NdP5 [P21/m] by DFT-PBEsol → spin polarization near the Fermi level 82.70 %, largest single-site spin moment (m_max) 3.103 μ_B
OsO₂Cl₂, I_Cl defect in a sheet, substituted fraction x = 1/8 by DFT-r2SCAN → spin polarization near the Fermi level -6.96 %
DyAg2In [Fm-3m], (110) surface, 4.9 Å film by DFT-r2SCAN → spin polarization near the Fermi level -53.26 %, largest single-site spin moment (m_max) 4.453 μ_B
Rh3NiGa2 [P-3m1], (11-20) surface, 4.2 Å film by DFT-HSE06 → spin polarization near the Fermi level -23.74 %, largest single-site spin moment (m_max) 1.367 μ_B
(100) SrCo₂Ga₂ surface [I4/mmm], 6.2 Å thick by DFT (LDA) (remark: doubtful) → spin polarization near the Fermi level -53.09 %
LiTl₂TiCl₆ [R-3], neutral V_Li defect, 40-atom host supercell by DFT-PBEsol → spin polarization near the Fermi level 86.48 %, total spin moment m_s of the cell 3 μ_B, largest single-site spin moment (m_max) 0.654 μ_B
Ba₂TiRuO₆ [P4/mmm], neutral Ti_Ba defect, 30-atom host supercell by DFT-PBEsol → spin polarization near the Fermi level 6.46 %
RuCo₂NiAl₄ [C2] by DFT-r2SCAN (remark: doubtful: the cells may be in different spin or electronic states, so their differences needn't come from the stated change) → spin polarization near the Fermi level 4.66 %, largest single-site spin moment (m_max) 0.787 μ_B
Sr3Ti2RuO9 [Cmmm], Nb substituting for Ti, 1 in 4 by MS1 (remark: doubtful) → spin polarization near the Fermi level -56.01 %
(11-20) Co₂Cu₃Al₂ surface [R3m], 5.2 Å thick by DFT-r2SCAN (remark: doubtful) → spin polarization near the Fermi level -24.01 %
Pt₄Ni [C2/m] by SOGGA → spin polarization near the Fermi level -18.80 %, largest single-site spin moment (m_max) 0.751 μ_B
ZrCoNiSn [F-43m], Fe_Co defect, substituted fraction x = 1/8 by DFT-r2SCAN → spin polarization near the Fermi level -52.18 %, total spin moment m_s of the cell 14.55 μ_B, largest single-site spin moment (m_max) 2.006 μ_B
Co2CuAl3 [P4/mmm], (101) surface, 5.4 Å film by DFT-r2SCAN → spin polarization near the Fermi level 19.02 %, largest single-site spin moment (m_max) 1.589 μ_B
L12 Fe₃Ge by r2SCAN+rVV10 (remark: doubtful) → spin polarization near the Fermi level 3.73 %
matlockite-type cerium oxychloride by DFT-PBEsol → spin polarization near the Fermi level 98.76 %, largest single-site spin moment (m_max) 0.897 μ_B
L12 TiPd₃, vanadium on the Ti site, substituted fraction x = 1/8 by DFT-r2SCAN → spin polarization near the Fermi level 21.75 %, largest single-site spin moment (m_max) 2.025 μ_B
MnFeSi₂ [P4/mmm], neutral V_Si defect, 32-atom host supercell by DFT-r2SCAN → spin polarization near the Fermi level -30.75 %, largest single-site spin moment (m_max) 2.218 μ_B
Sr4RuMnO8 [Cmmm], S substituting for O (next to 1 Mn), 1 in 16 by DFT-PBEsol (remark: not the ground state; doubtful) → spin polarization near the Fermi level -48.13 %
(11-20) RuNi₂Cu surface [R3m], 3.8 Å thick by DFT-PBEsol → spin polarization near the Fermi level -42.57 %, largest single-site spin moment (m_max) 0.629 μ_B
Hf2ZrV2Se10 [C2/m], sheet, 2 layers by r2SCAN+D3(BJ) (remark: doubtful) → spin polarization near the Fermi level 60.04 %
gadolinium nickelate (GdNiO₃) [R-3c], Ti_Gd defect, substituted fraction x = 1/8 by DFT-HSE06 → spin polarization near the Fermi level 100 %, total spin moment m_s of the cell 58 μ_B, largest single-site spin moment (m_max) 6.940 μ_B
Zn₄RuO₆ [R-3c] by DFT-r2SCAN → spin polarization near the Fermi level -96.78 %, largest single-site spin moment (m_max) 1.551 μ_B
NiAg2Cu5 [R3m], Cd substituting for Ag (next to 6 Ag and 6 Cu), 25% Cd by DFT-PBEsol (remark: doubtful) → spin polarization near the Fermi level -5.77 %, total spin moment m_s of the cell 0.181 μ_B, largest single-site spin moment (m_max) 0.111 μ_B
LaSnO, slab model of the (100) surface, ~10 Å thick, indexed on the ordered crystal's axes, outermost La replaced by Gd by DFT-r2SCAN → spin polarization near the Fermi level -0.88 %, largest single-site spin moment (m_max) 6.891 μ_B